## initially bare β-Si3N4(10-10), after adsorbing 1.5 HF per nm², 1.32 nm² cell
r²SCAN+rVV10 results
remark: a rebuilt layer, which a real surface needn't reach; from a provisional projection
initial-state average ICOHP of the back bonds to Si left unbroken, for surface N that gains 1 added H neighbors: -10.63 eV
average N-Si back-bond ICOHP after surface modification (unbroken bonds, surface N with 1 added H): -8.66 eV

## silicon (111) surface, fully hydrogen-terminated with one H per top Si atom, after adsorbing 6.9 H per nm², 1.15 nm² cell
r²SCAN+rVV10 results
remark: a rebuilt layer, which a real surface needn't reach; from a provisional projection
ICOHP_avg,before of retained Si–Si back bonds for surface Si that ends up bonded to 1 added H: -5.54 eV
final-state average ICOHP of the unbroken back bonds to Si of surface Si atoms having 1 added H neighbors: -5.63 eV